Simulation summary

When the (0001) surface of Ba3Pd2 [P63/mmc] is calculated with DFT (PBEsol), the surface energy γ is 0.27 J m⁻². We ran r2SCAN meta-GGA on the (310) face of Be₂Sc₂Al₄O₁₁ [C2/c, No. 15] and found that its surface energy γ is 1.48 J m⁻². When the (11-21) face of TiNiSi [P-62m, No. 189] is calculated with r2SCAN meta-GGA, the surface energy γ is 2.19 J m⁻². When the (10-1) face of Sn₆Sb₄OTe [Cm, No. 8] is calculated with r2SCAN meta-GGA, the surface energy γ is 0.30 J m⁻². We ran r2SCAN meta-GGA on the (210) face of Pt₂Zn [Pnma, No. 62] and found that its surface energy γ is 1.53 J m⁻². We ran r2SCAN+U+rVV10 on the (10-1) face of Cu₂V₄O₁₁ [C2/m, No. 12] and found that its surface energy γ is 0.51 J m⁻². When the (20-1) face of LiMo₃O₂N₂ [P2₁/m, No. 11] is calculated with r2SCAN meta-GGA (remark: perhaps lowered by a distortion), the surface energy γ is 2.23 J m⁻². We ran r2SCAN meta-GGA on the (110) surface of InAlSb2 [I-42d] and found that its surface energy γ is 0.53 J m⁻².